First-principles data

- bare Al(111) surface, ordered monolayer of the phosphonic acid C6H7O3P (R-PO(OH)2 → RPO3* + H2, R = phenyl), 2-molecule cell, 4.15 molecules/nm²: r²SCAN+rVV10 on rev-vdW-DF2 geometries (remark: not checked against measurements) Φ_bare 4.15 eV